Formula & Symmetry & Method & Result \\
\hline
Li$_{6}$NCl$_{3}$ & Fm-3m & r2SCAN+D4 & net magnetic moment μ 0.00 Bohr magnetons per atom \\
VSnTlO$_{4}$ & R3m & the Bethe-Salpeter equation (on r2SCAN's bands) & E$_{b}$^BSE (lowest singlet exciton) 0.743 eV; splitting between the lowest singlet and the lowest bright exciton 0.000 meV; total oscillator strength of the lowest bright exciton 3.06 per nm³; oscillator strength of the first bright exciton along its strongest polarization direction 4.6 per nm³; energy of the lowest singlet exciton relative to the lowest triplet 232.1 meV \\
FeP$_{3}$ & Im-3 & DFT (r2SCAN) & mean atomic volume 14.7 Å³ per atom \\
PtNa$_{2}$I$_{6}$ & P312 & r2SCAN+rVV10 & mean atomic volume 36.5 Å³ per atom \\